SnSc2La2SiO [C2/m, No. 12] was studied in r2SCAN, where its V/N equals 23 Å³/atom.
Within r2SCAN, the (100) face of IrPd5Te4 [C2, No. 5] is found to have a ΔE_ads of undissociated H2S at the r²SCAN level of -0.47 eV.